Calculated properties

crystal  symmetry  system  theory  remark  result
Si3Ge2Sn  I-4m2  at 3 gigapascals  r²SCAN  -  lowest q = 0 optical phonon frequency ν_opt (minus sign if imaginary) 66.47 cm⁻¹; directionally averaged lattice thermal conductivity κ_L at 300 K 30.34 W/m-K; in-plane (⊥ c) lattice thermal conductivity at 300 K 35.68 W/m-K; isotopically pure lattice thermal conductivity κ_pure at 300 K, averaged over x, y and z 33.89 W/m-K
TiAgB  Cmcm  -1.2% biaxial strain in the (100) plane  MACE-MPA-0 (machine-learned potential)  -  lowest q = 0 optical phonon frequency ν_opt (minus sign if imaginary) 110.5 cm⁻¹
InAg2Sr  F-43m  -  r²SCAN  -  lowest q = 0 optical phonon frequency ν_opt (minus sign if imaginary) 56.59 cm⁻¹
Sr3Lu4O9  R3  -  SevenNet-0 (machine-learned potential)  -  lowest q = 0 optical phonon frequency ν_opt (minus sign if imaginary) 64.47 cm⁻¹
AlNb4TiC2  P-6m2  -  PBEsol  -  lowest q = 0 optical phonon frequency ν_opt (minus sign if imaginary) -72.50 cm⁻¹
Cd5S4Te  R3m  -  PET-MAD-S 1.6 (machine-learned potential)  -  lowest q = 0 optical phonon frequency ν_opt (minus sign if imaginary) 25.00 cm⁻¹; directionally averaged lattice thermal conductivity κ_L at 300 K 4.572 W/m-K; in-plane (⊥ c) lattice thermal conductivity at 300 K 5.220 W/m-K; lattice thermal conductivity parallel to c (300 K) 3.277 W/m-K; isotopically pure lattice thermal conductivity κ_pure at 300 K, averaged over x, y and z 4.705 W/m-K
trigonal GeSb4Te7  -  under uniaxial strain of +1.6% in the [1-100] direction  rVV10  -  lowest q = 0 optical phonon frequency ν_opt (minus sign if imaginary) -35.75 cm⁻¹
Pd2Cl5F3  Cm  -3.6% biaxial strain in the (001) plane  CHGNet 0.3.0 (machine-learned potential)  -  lowest q = 0 optical phonon frequency ν_opt (minus sign if imaginary) -49.36 cm⁻¹
MgBa2Te2F2  P-4m2  -  SevenNet-0 (machine-learned potential)  -  lowest q = 0 optical phonon frequency ν_opt (minus sign if imaginary) 52.13 cm⁻¹
Pt5PdCo2  I4/mmm  ε = +2.4% along [001], all other strain components zero  MACE-MPA-0 (machine-learned potential)  -  lowest q = 0 optical phonon frequency ν_opt (minus sign if imaginary) 43.53 cm⁻¹
Al2InZn2  I4/mmm  -  PBEsol  -  lowest q = 0 optical phonon frequency ν_opt (minus sign if imaginary) 71.92 cm⁻¹; phonon-limited basal-plane resistivity at 300 K 5.926 micro-ohm cm; c-axis ρ_e-ph at 300 K 16.70 micro-ohm cm; dimensionless electron–phonon coupling λ_el-ph 0.447; average distance an electron travels between collisions at 300 K 14.21 nm
Ti2V2CN  Pm  -  PBEsol  doubtful: it relaxed to a cell whose proportions differ from the given one's by over 8%  lowest q = 0 optical phonon frequency ν_opt (minus sign if imaginary) 108.0 cm⁻¹; dimensionless electron–phonon coupling λ_el-ph 0.424; average distance an electron travels between collisions at 300 K 3.363 nm
CdI2-type SiS2  -  ε = +1% along [11-20], all other strain components zero  optB88-vdW  -  lowest q = 0 optical phonon frequency ν_opt (minus sign if imaginary) 223.1 cm⁻¹
HfSrO3  Cmcm  -  HSE06  -  lowest q = 0 optical phonon frequency ν_opt (minus sign if imaginary) 59.71 cm⁻¹
KMg4SbBi2  P4/mmm  -  r²SCAN  -  lowest q = 0 optical phonon frequency ν_opt (minus sign if imaginary) 42.84 cm⁻¹
Hf3C  Immm  -  PBEsol  -  lowest q = 0 optical phonon frequency ν_opt (minus sign if imaginary) 108.8 cm⁻¹
D019 Ti3Sn  P63/mmc  -  HSE06  -  lowest q = 0 optical phonon frequency ν_opt (minus sign if imaginary) 97.75 cm⁻¹
CoSrO6Br  P312  under uniaxial strain of -1% in the [0001] direction  PBEsol  -  lowest q = 0 optical phonon frequency ν_opt (minus sign if imaginary) 128.3 cm⁻¹
VCsBr6  C2/m  -  PBEsol  -  lowest q = 0 optical phonon frequency ν_opt (minus sign if imaginary) 25.51 cm⁻¹
Pb2Cu2ScCa  P-3m1  -  PBEsol  -  lowest q = 0 optical phonon frequency ν_opt (minus sign if imaginary) 56.03 cm⁻¹
SnPbK2Sb2  P3m1  in the K2PbSnAs2 lattice  r²SCAN  -  lowest q = 0 optical phonon frequency ν_opt (minus sign if imaginary) 38.69 cm⁻¹
In2Ga2PSb3  Cm  at 1.5 GPa  SevenNet-l3i5 (machine-learned potential)  -  lowest q = 0 optical phonon frequency ν_opt (minus sign if imaginary) 38.93 cm⁻¹
Ba4SiGeO8  Pmn2_1  at 16 gigapascals  PBEsol  -  lowest q = 0 optical phonon frequency ν_opt (minus sign if imaginary) 69.88 cm⁻¹
CoCa3C4  C2/m  (100) plane strained biaxially by +0.5%  r²SCAN  -  lowest q = 0 optical phonon frequency ν_opt (minus sign if imaginary) 79.13 cm⁻¹